1. TiSn<sub>2</sub>Te<sub>3</sub>Se<sub>3</sub> (P1, No. 1): mBEEF calculated energy band gap 0.0 eV
2. Pt<sub>3</sub>Ba (C2/m, No. 12), V<sub>Pt</sub><sup>0</sup> (site 2 of 3), 36-atom supercell, Pt-rich conditions: MACE-MPA-0 (machine-learned potential) defect formation energy 0.6 eV
3. strontium pyrotantalate (Cmcm, No. 63), As<sub>O</sub> (site 4 of 5), 1-in-28 replacement: DFT (r2SCAN) net μ<sub>spin</sub> per cell 1 μB, maximum spin magnetic moment on a single atom 0.446 μB
4. Sr3GeO5 (P-43m), neutral Ge vacancy, 36-atom cell, from the pure elements: r²SCAN+D3(BJ)-ATM defect formation energy 10.4 eV